{"formula": "unsupported 6-cation-layer Hf₀.₅Zr₀.₅O₂ (100) slab cleaved from the antipolar Pbca phase", "case": "indexed on a 10.0 × 5.2 × 5.1 Å cell, Hf and Zr in alternate planes, with 3 H2O taken up on each face per 27 Å² cell", "xc": "r2SCAN+rVV10", "remark": "not checked against measurements", "in-plane surface stress τ in the direction of the 5.06 Å cell vector (positive in tension) [N/m]": -1.50, "surface stress τ transverse to the 5.06 Å unit-cell edge (τ > 0 tensile) [N/m]": -1.30, "shear surface stress abs(f12) (axis 1 along the 5.06 Å lattice vector) [N/m]": 0.00}